Calculated properties

harmonic transition-state theory on optB88-vdW//rev-vdW-DF2 run on IrF6(ads) → IrF5(ads) + F(ads) on Ir(211) at a CO precoverage of 7.3 nm⁻², 1.09 nm² cell (remark: the same calculation in rev-vdW-DF2 missed its lab check on clean surfaces' barriers; the layer has a lower arrangement that the search missed; the barrier may be too high, as the path starts above the reactants' lowest state; the layer rearranges into a higher form than its reference, and a lower one may exist; any barrier to entering the layer is left out; may be too fast, as any rise to the separated fragments isn't counted) finished: log10 of the reactive uptake coefficient at 300 °C, excluding site blocking by the layer = 0.0
harmonic transition-state theory on r2SCAN+rVV10//rev-vdW-DF2 run on the reaction Rh(C2H4)2(Cp)* → Rh(cyclo[CCHCHCHCH])(C2H4)2* + H* on Rh(100) (remark: the same calculation in rev-vdW-DF2 missed its lab check on barriers; the barrier may be far too high, as the path may not begin at the reactant's lowest pose) finished: log₁₀ of the surface reaction probability per collision from the gas phase at 300 °C = 0.0
harmonic transition-state theory on optB88-vdW//rev-vdW-DF2 run on elementary step CH3CH(CH3)OH* ⟶ CH3CH(CH2)OH* + H* on a Ru(0001) surface precovered with 2,3-dimethylbutadiene at 1.3 nm⁻², 1.59 nm² cell, dmbd: 2,3-dimethylbutadiene (remark: the same calculation in rev-vdW-DF2 missed its lab check on clean surfaces' barriers; any barrier to entering the layer is left out; may be too fast, as any rise to the separated fragments isn't counted) finished: log10 of the reactive uptake coefficient at 300 °C, excluding site blocking by the layer = -3.2
harmonic transition-state theory on RPBE//rev-vdW-DF2 run on Co(CO)4* → Co(CO)3* + CO* on Co-precovered, Si-terminated CoSi2(111) (5.4 Co/nm²), 1.12 nm² cell (remark: the program warned about an electronic state; no saddle, as the path falls straight to the products; may be too fast, as any rise to the separated fragments isn't counted) finished: log₁₀ of the surface reaction probability per collision from the gas phase at 300 °C = 0.0
harmonic transition-state theory on RPBE//rev-vdW-DF2 run on reaction H2* → 2 H* on Si-terminated MnP-type RhSi(011) (axes b < a < c) precovered with 15.2 H per nm², 1.58 nm² cell (remark: any barrier to entering the layer is left out) finished: log10 of the reactive uptake coefficient at 300 °C, excluding site blocking by the layer = -5.6
harmonic transition-state theory on optB88-vdW//rev-vdW-DF2 run on decomposition of HF* to F* and H* on the (110) surface of Mo3Si, Si-terminated and precovered with 17.7 F per nm², 1.35 nm² cell (remark: the same calculation in rev-vdW-DF2 missed its lab check on clean surfaces' barriers; the barrier may be too high, as the path starts above the reactants' lowest state; the surface itself rearranges; the layer rearranges into a higher form than its reference, and a lower one may exist) finished: log10 of the reactive uptake coefficient at 300 °C, excluding site blocking by the layer = -18.0
harmonic transition-state theory on RPBE//rev-vdW-DF2 run on the reaction Ru(EtCp)2* → Ru(cyclo[C(CHCH3)CHCHCHCH])(EtCp)* + H* on Al-terminated RuAl(100) precovered with 6.2 CH3 per nm², 1.61 nm² cell (remark: may be too fast, as any rise to the separated fragments isn't counted) finished: log10 of the reactive uptake coefficient at 300 °C, excluding site blocking by the layer = -30.5
harmonic transition-state theory on rev-vdW-DF2 run on reaction HF* → F* + H* on Si-terminated PtSi(011) (axes b < a < c) precovered with 5.7 F per nm², 1.58 nm² cell (remark: this method missed its lab check on clean surfaces' barriers; the surface itself rearranges; counts from the reactant's rearranged layer; the top may be too high, as its layer is in a higher form than the reactant's) finished: log10 of the reactive uptake coefficient at 300 °C, excluding site blocking by the layer = -9.5
harmonic transition-state theory on r2SCAN+rVV10//rev-vdW-DF2 run on the reaction CH3OH* → CH3O* + H* on Mo(110) precovered with 2.3 acac per nm², 1.75 nm² cell, acac: acetylacetonate (remark: the same calculation in rev-vdW-DF2 missed its lab check on clean surfaces' barriers; the layer has a lower arrangement that the search missed; the barrier may be too high, as the path starts above the reactants' lowest state; any barrier to entering the layer is left out) finished: log10 of the reactive uptake coefficient at 300 °C, excluding site blocking by the layer = 0.0
harmonic transition-state theory on optB88-vdW//rev-vdW-DF2 run on the reaction SiHCl3* → SiHCl2* + Cl* on Si-terminated TaSi2(10-12) precovered with 15.7 F per nm², 1.53 nm² cell (remark: the same calculation in rev-vdW-DF2 missed its lab check on clean surfaces' barriers; the layer has a lower arrangement that the search missed; the surface itself rearranges; counts from the reactant's rearranged layer; the top may be too high, as its layer is in a higher form than the reactant's; the search may have missed a lower arrangement of the layer; may include a further rebuilding of the surface; further bonds break past the saddle) finished: log10 of the reactive uptake coefficient at 300 °C, excluding site blocking by the layer = -21.8
harmonic transition-state theory on rev-vdW-DF2 run on the reaction Co(Me-amd)2* → Co(CH3NC(CH3)NCH2)(Me-amd)* + H* on Co/Si-terminated CoSi(100) precovered with 10.2 H per nm², 1.56 nm² cell, Me-amd: N,N'-dimethylacetamidinate (remark: this method missed its lab check on clean surfaces' barriers; the barrier may be far too high, as the path may not begin at the reactant's lowest pose; any barrier to entering the layer is left out; may be too fast, as any rise to the separated fragments isn't counted) finished: log10 of the reactive uptake coefficient at 300 °C, excluding site blocking by the layer = 0.0
harmonic transition-state theory on rev-vdW-DF2 run on Si2H6* → SiH3SiH2* + H* on I-precovered, Si-terminated tetragonal MoSi2(112) (5.6 I/nm²), 1.24 nm² cell (remark: this method missed its lab check on clean surfaces' barriers; the barrier may be far too high, as the path may not begin at the reactant's lowest pose; the surface itself rearranges; the layer rearranges into a higher form than its reference, and a lower one may exist; the search may have missed a lower arrangement of the layer) finished: log10 of the reactive uptake coefficient at 300 °C, excluding site blocking by the layer = -7.8
harmonic transition-state theory on rev-vdW-DF2 run on H loss from SiH2Cl2* to form SiHCl2* and H* on the Si-terminated (111) facet of C54-type TiSi2 already bearing 5.9 I adatoms per nm², 1.36 nm² cell (remark: this method missed its lab check on clean surfaces' barriers; the layer has a lower arrangement that the search missed; the surface itself rearranges; counts from the reactant's rearranged layer; the top may be too high, as its layer is in a higher form than the reactant's) finished: log10 of the reactive uptake coefficient at 300 °C, excluding site blocking by the layer = -10.9
harmonic transition-state theory on RPBE//rev-vdW-DF2 run on reaction Ti(N(CH3)2)2Cl2* → Ti(CH3NCH2)(N(CH3)2)Cl2* + H* on Al-terminated γ-TiAl(110) precovered with 3.7 CH3CH(CH2)CH3 per nm², 1.37 nm² cell (remark: the barrier may be too high, as the path starts above the reactants' lowest state; the surface itself rearranges; the layer rearranges into a higher form than its reference, and a lower one may exist; may include a further rebuilding of the surface; may be too fast, as any rise to the separated fragments isn't counted) finished: log10 of the reactive uptake coefficient at 300 °C, excluding site blocking by the layer = -36.2
harmonic transition-state theory on optB88-vdW//rev-vdW-DF2 run on the reaction Co(CO)3(NO)* → Co(CO)2(NO)* + CO* on Al/Co-terminated CoAl(110) precovered with 4.4 CH3 per nm², 0.91 nm² cell (remark: the same calculation in rev-vdW-DF2 missed its lab check on clean surfaces' barriers; the saddle has no imaginary mode on a rigid slab; the layer rearranges into a higher form than its reference, and a lower one may exist; may be too fast, as any rise to the separated fragments isn't counted; further bonds break past the saddle) finished: log10 of the reactive uptake coefficient at 300 °C, excluding site blocking by the layer = 0.0
harmonic transition-state theory on optB88-vdW//rev-vdW-DF2 run on the reaction Al(CH3)2Cl* → Al(CH3)2* + Cl* on Al/Ni-terminated NiAl(110) precovered with 3.0 (EtCp) per nm², 1.64 nm² cell (remark: the same calculation in rev-vdW-DF2 missed its lab check on clean surfaces' barriers; getting through the layer probably has a higher barrier; may be too fast, as any rise to the separated fragments isn't counted) finished: log10 of the reactive uptake coefficient at 300 °C, excluding site blocking by the layer = -8.3
harmonic transition-state theory on rev-vdW-DF2 run on SiH3CH3* → CH3* + SiH3* on Cl-precovered, Si-terminated NiSi2(111) (9.5 Cl/nm²), 1.15 nm² cell (remark: this method missed its lab check on clean surfaces' barriers; the barrier may be too high, as the path starts above the reactants' lowest state; the surface itself rearranges; the layer rearranges into a higher form than its reference, and a lower one may exist) finished: log10 of the reactive uptake coefficient at 300 °C, excluding site blocking by the layer = -28.5
harmonic transition-state theory on optB88-vdW//rev-vdW-DF2 run on RhCl(CO)2* dissociation to Rh(CO)2* and Cl* on the Al/Rh-terminated RhAl(110) surface at a preadsorbed CH3 coverage of 5.9 nm⁻², 1.01 nm² cell (remark: the same calculation in rev-vdW-DF2 missed its lab check on clean surfaces' barriers; any barrier to entering the layer is left out; no saddle, as the path falls straight to the products; may be too fast, as any rise to the separated fragments isn't counted) finished: log10 of the reactive uptake coefficient at 300 °C, excluding site blocking by the layer = 0.0
harmonic transition-state theory on rev-vdW-DF2 run on Si3H8* → SiH3SiHSiH3* + H* step on Si-terminated NbSi2(10-12) at a CH3O precoverage of 7.8 nm⁻², 1.53 nm² cell (remark: this method missed its lab check on clean surfaces' barriers; the surface itself rearranges; the barrier may be too low, as DFT didn't follow the whole path) finished: log10 of the reactive uptake coefficient at 300 °C, excluding site blocking by the layer = -18.3
harmonic transition-state theory on optB88-vdW//rev-vdW-DF2 run on the reaction W(C6H6)2* → W(C6H6)* + C6H6* on Si-terminated tetragonal WSi2(112) (remark: the same calculation in rev-vdW-DF2 missed its lab check on barriers; the path may rise further; the barrier may be far too high, as the path may not begin at the reactant's lowest pose; only an estimate, as no saddle converged) finished: log₁₀ of the surface reaction probability per collision from the gas phase at 300 °C = -10.2